Computed values

| Crystal | Method | Remark | Site-to-site standard deviation of the oxygen vacancy filling energy (from ½N2, charge 0 → -1, E_F at the conduction band minimum) [eV] | Site-to-site standard deviation of the oxygen vacancy filling energy (from ½N2, charge +2 → -1, E_F at the conduction band minimum) [eV] |
|---|---|---|---|---|
| N_O in amorphous Ga-Zn oxide (Ga:Zn = 2:1) | HISS | a learned potential made the glass; not checked against measurements, and a related check on crystals missed | 0.58 | 0.85 |